[r2SCAN meta-GGA] WTi2VS8 (space group Cmm2), +2.4% equibiaxial strain in (001): a = 8.391 Å, lattice parameter b = 8.472 Å, c-axis length = 6.547 Å, theoretical density = 4.188 g/cc, ⟨dNN⟩ = 2.340 Å, minimum first-shell coordination distance d_min of Ti = 2.355 Å
[HSE06@PBE] WMoO6 (space group P21), +2.25% shear strain between [100] and [010]: calculated Eg^dir = 2.944 eV
[DFT (PBE)] CaPt2Al9 (space group P6/mmm): cell volume per atom = 19.1 A^3/atom
[DFT (PBE)] HfGeTi2O8 (space group P422): a = 4.996 Å, c-axis length = 4.872 Å, theoretical density = 6.484 g/cc, ⟨dNN⟩ = 1.933 Å, minimum first-shell coordination distance d_min of Hf = 2.180 Å, maximum first-shell Hf–neighbour separation r_max = 2.180 Å
[MEAM (force field)] Fe2CoNi (space group P4/mmm), -1% equibiaxial strain in (100): energy difference ΔE with respect to the unstrained lattice = 0.454 meV per atom, ⟨σ∥⟩ (tension positive) = -0.599 GPa
[GFN1-xTB (tight binding)] Mo3NbS5Se3 (space group P3m1) (remark: doubtful: it relaxed to a cell whose proportions differ from the given one's by over 8%): elastic stiffness c33 = 90.02 GPa, elastic stiffness c44 = 4.69 GPa, polycrystalline Poisson's ratio ν (Hill average) = 0.323
[r2SCAN meta-GGA] Hf2WTiO8 (space group Pm), -0.8% equibiaxial strain in (001): average DOS within approximately ±0.4 eV of the Fermi level = 0.272 states/eV per atom, DOS spin polarization near EF = 61.43 %, largest local spin magnetic moment μ_spin = 0.902 μ_B
[GFN1-xTB (tight binding)] Ga3AlN4 (space group Cm): cell volume per atom = 12.8 A^3/atom
[DFT (PBE)] Cd4S2SeTe (space group Pm), at a pressure of 1.5 GPa: calculated Eg^dir = 0.358 eV
[DFT (PBE)] NaNO2 (space group Imm2), -1% uniaxial strain along [010]: CBM effective mass = 3.03 m_e
[r2SCAN meta-GGA] Hf6CN3 (space group Pm), +0.75% equibiaxial strain in (100): average DOS within approximately ±0.2 eV of the Fermi level = 0.374 states/eV per atom, ⟨σ∥⟩ (tension positive) = 3.693 GPa
[DFT (PBE)] Ti4W2CN (space group P-3m1): cell volume per atom = 13.4 A^3/atom
[SevenNet-0 (machine-learned potential)] PbCaHf2O6 (space group Pmm2): cell volume per atom = 14.3 A^3/atom
[vdW-DF-cx] PtCu3 (space group Pm-3m): average DOS within approximately ±0.2 eV of the Fermi level = 0.415 states/eV per atom
[DFT (PBEsol)] TiIr3O8 (space group C2/m): cell volume per atom = 10.6 A^3/atom
[DFT (PBE)] Sc6GaN7 (space group Immm), in the unit cell of Sc6InN7: ⟨dNN⟩ = 2.259 Å, ⟨dNN⟩ (Ga site, 6-fold coordination) = 2.249 Å